Simulation summary

When hP12-WB₂ (space group #194) is calculated with r²SCAN+D3, the ΔH_f is -0.35 eV per atom.